| formula | symmetry | system | functional | remark | magnetization M [μB/atom] |
|---|---|---|---|---|---|
| CuC4N2H4Cl2 | C2/m | under 6 GPa pressure | r²SCAN+D3(BJ) | - | 0.1 |
| DyIrSi3 | I4mm | ε = +2% along [100], all other strain components zero | MVS | doubtful: the cells may be in different spin or electronic states, so their differences needn't come from the stated change | 0.9 |
| Mn3Mg2STe4 | R3m | - | PBEsol | not the ground state | 1.5 |
| RuCoAl | Cmcm | -1.6% biaxial strain in the (001) plane | PBEsol | - | 0.6 |